First-principles data

With r²SCAN ΔSCF on r²SCAN+rVV10 geometries, we obtain for a surface Zr atom (bonded to 6 O, and to N of the adsorbate; 1.5 Å below the adsorbate-free surface's top heavy atom) beside the adsorbed product of the step O-Zr(NMe2)3* → O-Zr(NMe2)(NMeCH2)* + HNMe2 (earlier: Zr(NMe2)4 binds at O-H and loses NMe2 as HNMe2) on surface-hydroxylated m-ZrO$_{2}$($\bar{1}$11) (4.5 OH_br/nm²) (areal coverage of 0.75 per square nanometer) (remark: its lab check passed, but had no case like this; the product may have lower forms; less sure for a transition metal in a compound) a Zr 3d5/2 BE shift from the substrate signal of -0.07 eV, an initial-state part of BE(Zr 3d5/2) − BE(substrate Zr 3d5/2) of -0.06 eV and a relaxation contribution to the Zr 3d5/2 chemical shift with respect to the substrate peak of -0.01 eV.